Simulation summary

Calculations on cubic Na3SbS4 with r2SCAN yield an orientationally averaged electronic relative permittivity εr,∞ of 4.366, a n_avg (long-wavelength limit, mean over directions) of 2.090 and a refractive index difference ne − no of 0.000.

With PBE+D3(BJ), we obtain for the (110) surface of zinc-blende HgSe in F-43m (19.9 Å film) (remark: doubtful: it includes the strain energy of another functional's geometry) a surface energy γ of 0.35 J/m^2.

With PBE, we obtain for the (001) facet of Mg2ZnO3 in Immm, #71 (film thickness 13.6 Å) a calculated smallest valence-to-conduction band gap at the same k-point of 1.446 eV.

Calculations on ZnSnO3 in R32, #155 with LDA yield a heat of formation of -1.81 eV atom⁻¹.

With PBEsol, we obtain for Ta5NbC6 in Pmmm, #47 a heat of formation of -0.67 eV atom⁻¹.

Calculations on Ga6PAs5 in Cm with PBE yield a calculated band gap Eg of 0.37 eV.

Calculations on the S_Br defect in rock-salt NaBr in Fm-3m, #225 (1 out of 16) with PBE yield a substitutional energy of 3.07 eV.

With LDA, we obtain for the (100) facet of SnSi2CGe2 in Imm2, #44 (film thickness 7.5 Å) an average nearest-neighbor distance ⟨dNN⟩ of 2.065 angstrom, a slab thickness d between the centres of the outermost atoms of 6.408 angstrom and a shortest interatomic distance d_min of 1.768 angstrom.

Calculations on the (10-10) facet of C14 Laves phase TaCo2 (film thickness 8.3 Å) with PBE yield a surface energy γ of 2.78 J/m^2.

Calculations on the neutral Va_Pb defect in SnPbSi6 in R3m, #160 (32 atoms per supercell) with LDA yield a total spin moment ms of the cell of 0.000 Bohr magnetons and a largest atomic spin magnetic moment of 0.000 Bohr magnetons.

Calculations on the Zr_La defect in LaB6 in Pm-3m, #221 (1 out of 4) with SCAN (remark: doubtful: it includes the strain energy of another functional's geometry) yield a substitutional energy of 3.29 eV.

Calculations on the neutral P_Ga defect in CuAu-type InGaP2 (supercell size: 32 atoms, reference: pure elements) with SevenNet-0 (machine-learned potential) yield a ΔEf of 1.26 eV.

With PBEsol, we obtain for AlInGa2Sb4 in Cm, #8 a calculated band gap Eg of 0.00 eV.

Calculations on the (100) facet of PdS2 in Pbca, #61 (film thickness 8.3 Å) with PET-OMAD-S (machine-learned potential) yield a surface energy γ of 0.81 J/m^2.

With r2SCAN, we obtain for the Al_Ge defect (site 3 of 3) in a sheet of GeAs (dopant: Al, 8.33%) a thickness excluding van der Waals radii of 5.049 angstrom, an average distance from the dopant site to its 4 nearest neighbors of 2.505 angstrom and an areal strain based on area per atom of -0.607 %.

With HSE06@PBE, we obtain for the (110) facet of ZrSnS4 in Imma, #74 (film thickness 7.6 Å) an electron affinity χ of 4.80 eV.

With rSCAN, we obtain for BaCa3Zr4O12 in P-42m, #111 (remark: doubtful: it includes the strain energy of another functional's geometry) an enthalpy of mixing ΔH_mix from the I4/mcm end members BaZrO3 and CaZrO3 of 16.11 meV/atom.

With PBE, we obtain for the (11-20) facet of Pb2SSe in R-3m, #166 (film thickness 10.8 Å) an average nearest-neighbor distance ⟨dNN⟩ of 2.899 angstrom, a slab thickness d between the centres of the outermost atoms of 8.671 angstrom and a shortest interatomic distance d_min of 2.823 angstrom.

With r2SCAN, we obtain for the neutral Va_O defect in bixbyite In2O3 (40 atoms per supercell) an average outward movement of the atoms coordinating the defect site of -0.023 angstrom and a largest atomic shift in the host crystal of 0.146 angstrom.

With SCAN, we obtain for the Zn_Fe defect in L12 Ni3Fe in Pm-3m, #221 (dopant: Zn, 25%) a density of electronic states g(E) within roughly 0.4 eV on either side of the Fermi level of 0.529 states/eV per atom, a degree of spin polarisation around EF of -46.59 %, a total spin moment ms of the cell of 16.97 Bohr magnetons and a largest atomic spin magnetic moment of 3.113 Bohr magnetons.

Calculations on a neutral N vacancy (site 2 of 3) in TaNb4N5 in P-6m2 (40-atom cell) with r2SCAN yield a density of electronic states g(E) within roughly 0.4 eV on either side of the Fermi level of 0.202 states/eV per atom.

With PBE, we obtain for VNbO5 in P2/m, #10 a me* of 1.21 mₑ.

Calculations on the (110) facet of LiIn in Pm-3m, #221 (film thickness 14.2 Å) with r2SCAN+D4 (remark: doubtful: it includes the strain energy of another functional's geometry) yield a surface energy γ of 0.49 J/m^2.

Calculations on Ta2Nb2MoWP6 in Amm2, #38 with SevenNet-0 (machine-learned potential) yield a vt (polycrystal) of 2.772 km/s and a Debye temperature (elastic) of 372.2 K.